{"compound": "Pb₂HfTiO₆", "space_group": "I4mm", "system": "pressurized to 2.5 GPa", "method": "PBEsol", "remark": "without LO-TO splitting", "highest optical phonon frequency at Γ [cm-1]": 825}